Computed values

| Formula | Space group | System | Functional | Result |
|---|---|---|---|---|
| Ga2AlAs3 | Imm2 | +3% uniaxial strain along [010] | revPBE | volume 25.1 Å³ per atom |
| In<sub>2</sub>Al<sub>2</sub>AsSb<sub>3</sub> | Imm2, #44 | under an applied pressure of 0.5 GPa | PET-OMat-S (machine-learned potential) | volume 25.8 Å³ per atom |
| SnHfO3 | R-3 | -1.5% biaxial strain in the (0001) plane | rev-vdW-DF2 | lattice constant a 5.332 Å; lattice constant c 20.75 Å; density 6.733 g/cm³; mean distance to the nearest neighbour 2.091 Å; shortest distance from O to its first shell of neighbours 2.072 Å; longest distance from O to its first shell of neighbours 2.165 Å |
| HgAu2SiS4 | - | sheet | PBE | calculated smallest direct gap 1.000 eV |